compound; symmetry; case; method; theoretical offset of the lowest direct gap above the band gap E_g in a free-standing single layer [eV]; IP of the freestanding monolayer [eV]; vacuum level difference across the freestanding monolayer [eV]; theoretical E_g(monolayer) − E_g(bulk) [eV]; total magnetic moment per area of an isolated single layer [μB per nm²]
InOI; Pmmn; orbitals: I In O; r²SCAN+rVV10; 0.32; 6.06; 0.00; 0.31; 0
NbHSe2; P63/mmc; -; optB88-vdW; 0.36; 6.32; 0.00; 0.80; 0
Y2H5Cl; R3m; -; r²SCAN+D4; 0.90; 4.78; 1.04; -0.03; 0
NbSeCl; R3m; -; PBE; 0.20; 4.79; 1.08; 0.10; 0
YPtCl7; R3; -; r²SCAN+rVV10; 0.00; 7.87; 1.17; -0.02; 0
Y(OH)F2·H2O; Pnma; orbitals: F H O Y; r²SCAN+rVV10; 0.00; 7.40; 0.00; -1.31; 0
Mg(BF4)(HF2); Cmme; orbitals: B F H Mg; r²SCAN+rVV10; 0.00; 10.95; 0.00; 0.16; 0
YCl2F; P63/mmc; -; rev-vdW-DF2; 0.06; 8.50; 0.00; 0.50; 0